DFT results

r2SCAN meta-GGA gives the (110) surface of Ca5Fe6O14 (space group Cmc21) a surface energy of 0.98 J m-2.
r2SCAN meta-GGA gives the (150) surface of HgF2 (space group Cmce) (remark: perhaps lowered by a distortion) a surface energy of 0.41 J m-2.